crystal; space group; system; functional; remark; result
gaseous Ir(OH); -; name: hydroxoiridium; ωB97M-V//ωB97X-D3(BJ); not a one-electron transition, so may not be a spectrum's first strong band; "Ir 5d character of the vertically ionized orbital 100 %; rms radius of the hole orbital for vertical ionization 1.0 angstrom"
clean Si(001)-(2×1) surface; -; "reaction GeH4(g) → GeH3* + H* (dissociative adsorption; GeH3 goes to the Ga atom and H to the Si atom) at the two atoms of one dimer (bare Si and bare Ga), lateral cell area of 2.36 nm²"; transition-state theory on r2SCAN+rVV10; this method missed its lab check on barriers; "log10 of the rate constant in s⁻¹ from the adsorbed state at 800 °C 10.7; log10 of the rate constant in s⁻¹ from the adsorbed state at 1000 °C 11.1"
InGaZnO4 quenched into the amorphous state at 270 K ps⁻¹; -; In atom (bonded to 5 O at 2.07 to 2.21 Å), quenched sample no. 7, free of defects; LAK on r2SCAN geometries; "such values missed their lab check, which had only other elements; a learned potential made the glass"; C_Q (e²qQ/h) of ¹¹⁵In 129 MHz
polar orthorhombic (Pca21) Hf0.5Zr0.5O2 with La on 6.25% of the cation sites, Si on 3.12% of the cation sites and compensating vacancies on 1.56% of the O sites; -; stress-free, one quasi-random Zr15Hf14La2SiO63 cell, uniform polarization reversal with oxygen crossing the cation planes, through Pbcm; r2SCAN+rVV10; includes an atom's hop to another site; "volume per cation site at the transition state 33.65 Å³; computed band gap (at the transition state) 4.21 eV"
monoclinic gallium oxide (Ga2O3); C2/m; isostructural with β-Ga2O3, a > c > b, 104° between a and c, shear plane (100), shear direction [00-1], remaining stresses relaxed; r2SCAN; -; "shear-induced dilatation at 1.4% shear strain 0.0 %; shear-induced dilatation at 3.5% shear strain 0.1 %; shear-induced dilatation at 7% shear strain 0.1 %; shear-induced dilatation at 10.5% shear strain 0.2 %; shear-induced dilatation at 14% shear strain 0.3 %; shear-induced dilatation at 17.5% shear strain 0.5 %"
amorphous In-Ga-Zn-O (In:Ga:Zn = 1:3:2); -; O atom (bonded to 2 Ga and 1 Zn at 1.86 to 2.04 Å), quenched sample no. 1, free of defects; r2SCAN with semicore states; "such values missed their lab check; a learned potential made the glass"; ¹⁷O quadrupolar coupling constant C_Q -3.46 MHz
ethyl mercaptan (C2H5SH) on a bare (110)-oriented In0.5Ga0.5As substrate; -; intact molecule, surface coverage 0.69 nm^-2; ωB97M-V//r2SCAN+rVV10; "the same calculation in r2SCAN+rVV10 missed its lab check; the alloy is an ordered stand-in"; binding energy to the surface (negative if bound) -0.98 eV
H-terminated Si(001)-(2×1) except at the reaction site; -; "reaction Ge2H6(g) → GeH3* + GeH3* (dissociative adsorption; GeH3 goes to the Si atom and GeH3 to the Sb atom) at the two atoms of one dimer (bare Si and bare Sb), lateral cell area of 2.36 nm²"; HSE06-D3(BJ)//r2SCAN+rVV10 with a ωB97M-V cluster correction; "not checked against measurements; other bonds change too; the surface rearranged as it relaxed"; reaction energy from separated reactants to product -0.45 eV
a-HfO2 (6.7 OH/nm²); -; "reaction O-H* + Ru(EtCp)2 → O-Ru(EtCp)* + EtCpH (Ru(EtCp)2 = bis(ethylcyclopentadienyl)ruthenium) at a full inhibitor layer of ethanol (bound by EtOH + OH* → C2H5O* + H2O; 5.9 per nm²), less one molecule per cell,, 1.19 nm² surface unit cell, gas-phase pressure of 10 Pa"; transition-state theory on ωB97M-V//r2SCAN+rVV10; "not checked against measurements; an unconfirmed saddle; one patch of a glass that a learned potential made; with estimated vibrations"; "log10(net TOF / s⁻¹) at 150 °C, without competing reactions -27.6; log10(net TOF / s⁻¹) at 250 °C, without competing reactions -21.7; log10(net TOF / s⁻¹) at 350 °C, without competing reactions -17.9"
dissociation of adsorbed SiCl2I2 into adsorbed SiCl2I and an adsorbed I atom on Si-terminated MnP-type RhSi(011) (axes b < a < c); -; -; harmonic transition-state theory on r2SCAN+rVV10//rev-vdW-DF2; the same calculation in rev-vdW-DF2 missed its lab check on barriers; "base-10 logarithm of the forward reaction rate constant in s⁻¹ at 200 °C 10.1; base-10 logarithm of the forward reaction rate constant in s⁻¹ at 300 °C 10.6; base-10 logarithm of the forward reaction rate constant in s⁻¹ at 400 °C 10.8; lg(k_rev/s⁻¹) at 300 °C, site-normalised, unit coverages -3.0; log10 of the reactive sticking probability at 300 °C 0.0"
amorphous Ga-Zn mixed oxide with a molar Ga-to-Zn ratio of 1:1; -; "Zn atom (neighbours O at 1.90, 1.95, 2.02 and 2.02 Å; nearest metal Ga at 2.81 Å; 2.21 Å from the defect) at an O vacancy (charge +2; the missing O was bonded to 1 Ga and 2 Zn; nearest metals Ga at 1.8 Å, Zn at 2.1 Å, Zn at 2.2 Å, Ga at 3.2 Å and Zn at 3.5 Å)"; r2SCAN ΔSCF; "not checked against measurements; a learned potential made the glass; without the cell's charged background, about 0.2 eV higher per unit of positive charge"; ΔEB(Zn 2p) with respect to the pristine-film Zn average 0.04 eV
gaseous MoCl4(NMe2)⁺; -; singlet, cation of: tetrachloro(dimethylamido)molybdenum; B2GP-PLYP-D3(BJ)//ωB97X-D3(BJ); -; triplet energy relative to the singlet (without ZPE) 0.81 eV
Hf0.5Zr0.5O2:(In,Nb) in the polar Pca2₁ phase, on 12.5% and 12.5% of cation sites respectively; -; stress-free boundary conditions, one quasirandom Hf12Zr12In4Nb4O64 simulation cell, whole-cell polarization switching that swaps polar and spacer layers; r2SCAN+rVV10; not checked against measurements; "energy of the switched state relative to the initial state, with the dopant sites unchanged -0.6 meV per formula unit; Ps = ΔP/2 along the c axis 53.6 μC/cm2"
F-atom loss on electron ionization of gaseous FeOF2 (products: FeOF⁺ + F + 2 e⁻); -; -; r2SCAN-D4//ωB97X-D3(BJ); "not checked against measurements; a ground state's spin is unsure"; thermochemical threshold at 0 K 14.38 eV
gaseous MoCp(allyl)(CO)2⁻; -; rearranged, anion of: (allyl)dicarbonyl(cyclopentadienyl)molybdenum; ωB97M-V//ωB97X-D3(BJ); -; 2S+1 (ground state) 2
the gas-phase dissociative electron attachment e⁻ + TeH(CF3) → Te(CF3)⁻ + H; -; -; CCSD(T)//ωB97X-D3(BJ); not checked against measurements; thermochemical threshold at 0 K 0.10 eV
the aqueous cleavage of the Al-N bond of Al(OH)2(H2O)-NHAl(OH)2(H2O) (a cluster model of AlN) by two HF; -; 3 further explicit waters, etchant at 1 mol/L, its parts already together, a path on which the metal first binds the new group; r2SCAN-D4/SMD//B3LYP-D4; "this method missed its lab check; rough, as its top isn't a saddle; the metal has fewer neighbors than in many solids, so may react far more easily than its film; the metal may hold too few waters; ωB97M-V's barriers on metals are below measured ones; forms with a further bridge, which can be much lower, were left out"; "overall free-energy barrier ΔG‡ (25 °C, largest climb from the reactants or any earlier minimum) 53.5 kJ/mol; log10 of the Eyring rate constant per bond (s⁻¹) at 25 °C and 1 M preassociated etchant 3.4"
OH on F-precovered Ir(111) (13.6 F/nm²); -; lateral cell area: 1.03 nm²; r2SCAN+rVV10//rev-vdW-DF2; the same calculation in rev-vdW-DF2 missed its lab check on clean surfaces; "formation energy (reference species: H2O(g), H2(g)) -0.35 eV; coverage-induced change in adsorption energy from the clean surface (positive if weaker) -0.45 eV"
hexagonal tantalum aluminum carbide (Ta2AlC); P6_3/mmc; neutral Ta vacancy (V_Ta), Δμ_Ta = 0 relative to the pure element; r2SCAN+rVV10 on rescaled r2SCAN geometries; not checked against measurements; ΔEf 3.43 eV
3C-SiC; F-43m; Pb atom occupying a C lattice site (Pb_C), charge state q = 0; r2SCAN + T-matrix and Boltzmann transport; "this method missed its lab check; rough, as it's largely extrapolated to long waves"; phonon thermal conductivity at 300 K and a defect density of 1 × 10²¹ cm⁻³ 38.6 W/mK
clean TiN(100); -; "bis(ethylcyclopentadienyl)ruthenium adsorbed on a full inhibitor layer of trimethoxy(phenyl)silane (bound by SiPh(OMe)3 → SiC8H11O2* + CH3O*; 1.1 per nm²), less one molecule per cell,, slab cell with a surface area of 1.78 nm²"; rev-vdW-DF2//r2SCAN+rVV10; not checked against measurements; energy of molecular adsorption, with negative values meaning bound -1.08 eV
free-standing monolayer h-BN with a four-atom hole (one N and its three neighbours) whose 6 rim atoms are O-substituted, plus one adsorbed Re atom; -; -; rev-vdW-DF2 on r2SCAN+rVV10 geometries; not checked against measurements; permeation barrier across the sheet, referenced to the landing site 1.56 eV
clean Si(100)-p(2×2) with buckled dimers; -; reaction Ge2H6 → GeH3* + GeH3*, 1.18 nm² surface unit cell, gas-phase pressure of 10 Pa; transition-state theory on rev-vdW-DF2//r2SCAN+rVV10; "this method missed its lab check on sticking probabilities; a lower path may exist; with estimated vibrations"; log10 of the forward rate constant from the adsorbed state (s⁻¹) at 250 °C 7.3
triclinic ordered Hf0.5Zr0.5O2; P-1; interstitial Li (Li_i), chemically ordered alloy; DD-RSH-CAM; "a lower state may be missing; the carriers may be the host's own; this method missed its lab check on levels"; "ZPL position for hole capture by a center of charge 0 5.89 eV; Franck–Condon shift for hole capture at charge 0 0.99 eV; emission peak energy for radiative hole capture in charge state 0 4.90 eV; luminescence band width at 300 K for capture of a hole by the defect with charge 0 0.66 eV"